Computed values

[HSE06] monoclinic HgZn₄S₃Te₂ (Cm): lattice parameter along the a axis = 13.49 Å, b-axis lattice constant = 4.115 Å, unit-cell edge length c = 10.05 Å, crystallographic density Dx = 5.549 g/cm³, average distance from each atom to its closest neighbor = 2.430 Å, angle β between the conventional lattice vectors a and c = 119.2 degrees